Calculated properties

At the HSE level, an O atom (bonded to 2 Si at 1.61 to 1.70 Å with an angle of 160°; 1.7 Å from the defect's centre; at the Si/SiO2 interface at the channel's lower face) at a Si dangling bond (backed by two Si and one O) (charge -1; 0.1 Å into the Si from the Si/SiO2 interface at the channel's lower face) in a stack of ZrO2/SiO2 on Si(001) (remark: one small model of the interface) shows a q_IAO(O) in the ground state of -0.90 e. At the DD-PBE0 on HSE06 geometries level, the Li-Al pair (Li(Ga)–Al(Ga)) in wurtzite GaN (charge 0, spin 1, about C1 symmetry, nucleus: Ga with 4 N at 1.93 to 1.95 Å, 1.95 Å from the atom with the most spin, the lower in isotropic coupling's size of 2 such) shows an e²qQ/h for ⁶⁹Ga of 12.6 MHz and an integrated spin magnetization in the atom's Voronoi volume of -0.004 electrons.